Calculated properties

PET-OMat-S (machine-learned potential) run on Zr₂SnN (space group R3m, No. 160) finished: min. optical phonon freq. at Γ (imag. as negative) = 90.92 cm^-1
hybrid DFT (HSE06) run on Rh₂B₃ (space group P6₃/mmc, No. 194) (remark: without LO-TO splitting) finished: maximum zone-center phonon frequency (no LO-TO splitting) = 665 cm^-1
DFT (r2SCAN) run on NaSr₂LaSe₄ (space group P2/m, No. 10), under biaxial strain of -0.5% in the (001) plane finished: min. optical phonon freq. at Γ (imag. as negative) = 64.54 cm^-1, average ε∞ = 5.119, long-wavelength index of refraction (isotropic average) = 2.262
r²SCAN+D3(BJ)-ATM run on MgHfAu₂Si₂ (space group P6̄m2, No. 187) finished: average volume per atom = 17.2 Å³ per atom
DFT (r2SCAN) run on zinc-blende MgSe (space group F4̄3m, No. 216), pressure: 0.5 GPa finished: VRH shear modulus G = 17.80 GPa, Young's modulus E in the Hill approximation = 47.97 GPa, elastic stiffness c11 = 65.66 GPa, elastic stiffness c12 = 45.92 GPa, elastic stiffness c44 = 26.39 GPa
DFT (PBEsol) run on LaCuAl₂Ga (space group I4mm, No. 107) finished: min. optical phonon freq. at Γ (imag. as negative) = 108.7 cm^-1
DFT (r2SCAN) run on Rh₃Sn (space group I4/mmm, No. 139), under biaxial strain of -3% in the (100) plane finished: min. optical phonon freq. at Γ (imag. as negative) = 138.1 cm^-1
DFT (PBEsol) run on Ba₂PbSnSe₃S (space group Pm, No. 6), uniaxially strained by +1% along [001] finished: average volume per atom = 30.8 Å³ per atom
r²SCAN+D4 run on Ca3Mg3N4 (space group C2) finished: average volume per atom = 15.0 Å³ per atom
SG4 run on Y₂Si₃N₆ (space group C2/m, No. 12) finished: direction-averaged hole mass mh (harmonic mean) = 1.063 m0
DFT (PBEsol) run on IrGaO₄ (space group I4₁md, No. 109) (remark: doubtful) finished: ab-plane electron-phonon resistivity at room temperature = 31.13 μΩ cm, c-axis ρe-ph at room temperature = 70.66 μΩ cm, e-ph coupling constant = 0.122, conduction-electron mean free path at room temperature = 9.974 nm
DFT (r2SCAN) run on ordered SrSi₁.₅Ge₀.₅ (space group Pmm2, No. 25) finished: D_calc = 3.803 g cm⁻³, mean nearest-neighbor separation = 2.695 angstrom, lattice parameter a = 3.968 angstrom, unit cell dimension b = 4.600 angstrom, lattice constant c = 7.943 angstrom, ⟨d⟩ from the Si site to its 3 NNs = 2.441 angstrom
mBEEF run on ordered Mg₀.₅Zn₀.₅S (space group Pna2₁, No. 33), under biaxial strain of -0.5% in the (001) plane finished: calculated Eg = 3.87 eV
DFT (r2SCAN) run on SnTaNbSO₅ (space group Cm, No. 8) finished: me* = 1.04 m0
DFT (r2SCAN) run on PdSnF6 (space group R-3m), on the lattice of PdPbF6 finished: calculated Eg = 1.29 eV
r²SCAN+SOC run on ZrPd₆Pt₂ (space group Immm, No. 71) finished: ΔEf = -0.47 eV atom⁻¹
DFT (r2SCAN) run on Cu₇Co (space group Fm3̄m, No. 225) (remark: not the ground state; without LO-TO splitting) finished: maximum zone-center phonon frequency (no LO-TO splitting) = 269 cm^-1
LAK run on ordered Cs₀.₆Li₀.₄Cl (space group Imm2, No. 44) finished: calculated Eg = 6.01 eV
r²SCAN+SOC run on Mg₄RhPd₂Au (space group R3̄m, No. 166), uniaxially strained by -1% along [0001] finished: D(E) averaged from about 0.2 eV below to about 0.2 eV above EF = 0.401 states/eV per atom, energy relative to the unstrained structure = 0.875 meV per atom, longitudinal stress in uniaxial tension (+) or compression (−) = -1.770 GPa
DFT (PBEsol) run on Mg₂Ge₂P₃N (space group C2, No. 5) finished: me* = 0.22 m0
hybrid DFT (HSE06) run on Zn (space group R3̄m, No. 166) finished: calculated Eg = 0.00 eV [experiment: Zn (phase not stated): band gap = 0 eV (a metal, no gap)]
DFT (r2SCAN) run on half-Heusler TaIrGe, under biaxial strain of +1.6% in the (110) plane finished: calculated min. direct gap = 1.765 eV
EAM (force field) run on TiCu₄ (space group I4/m, No. 87) finished: elastic stiffness c11 = 112.2 GPa, elastic stiffness c12 = 55.78 GPa, elastic stiffness c13 = 55.99 GPa, elastic stiffness c33 = 75.60 GPa, elastic stiffness c44 = 41.02 GPa
hybrid DFT (HSE06) run on 10H-SiC (space group P3m1, No. 156) finished: calculated min. direct gap = 4.152 eV [experiment: SiC (3C, F-43m): smallest direct gap = 5.8 eV (X5v-X1c critical point transition, assigned with band calculation, reflectivity)]